Calculated properties

Compound & Symmetry & System & Functional & Remark & Calculated band gap [eV] \\
\hline
orthorhombic BaCuSn2 & Cmcm & - & r²SCAN & - & 0.00 \\
monoclinic RuFeP4 & P2/m & - & B1WC & - & 1.31 \\
trigonal Ba3CaHf2S8 & P-3m1 & - & GW (G0W0 from HSE06) & - & 4.00 \\
tetragonal ZrNi4Zn2Ge & P4/mmm & - & vdW-DF3-opt1 & - & 0.00 \\
RuIn3 & P42/mnm & +3% biaxial strain in the (110) plane & CAM-B3LYP & - & 2.62 \\
rhombohedral PbTaNbV2O11 & R3m & +2% equibiaxial strain in (0001), other strain components zero & HSE & - & 3.84 \\
tetragonal In3Ga2P4As & I-4m2 & external pressure of 6 GPa & HSE & - & 1.87 \\
fluorite-type neptunium dihydride & - & biaxial ε∥ = +0.8%, (001) plane & r2SCAN+SOC & not the ground state & 0.00 \\